DFT results

formula & space group & method & result \\
\hline
HfGe & Pnma & SCAN & density of states within about 0.4 eV of the Fermi level 0.273 states/eV per atom \\
ZnPt₄Co & P4/mmm & DFT-PBEsol & density of states within about 0.4 eV of the Fermi level 0.797 states/eV per atom; spin polarisation near the Fermi level -27.60 %; largest spin moment on one atom 1.998 μB \\